Simulation summary

crystal	symmetry	functional	result
In3RbS5	P2/m, #10	r2SCAN+rVV10 shifted to the HSE06 gap	calculated blueshift of the absorption onset from the bandgap 0.54 eV; optical absorption edge at 10 μm⁻¹ (direct transitions only) 3.61 eV; α_dir(589 nm) 0.00 per μm; limiting efficiency of a 0.5-micrometre-thick solar cell based on the direct absorption spectrum 9.2 %
La2Cu2Al	C2/c	r2SCAN meta-GGA	plasma frequency ω_p 2.71 eV; rms band velocity at the Fermi level 3.10 ×10⁵ m/s; interconnect figure of merit ρλ 22.2 ×10⁻¹⁶ Ω m²; smallest intraband plasma frequency 2.44 eV; plasma frequency along the direction where it is highest 3.16 eV; resistivity–mean free path product along the best axis 16.9 ×10⁻¹⁶ Ω m²
V4Zn2O9	P-1, #2	r2SCAN+U	C45 0.8 GPa; C46 0.1 GPa; C56 10.5 GPa
MnAuSe2	R-3m	r2SCAN meta-GGA	enthalpy of formation -0.48 eV/atom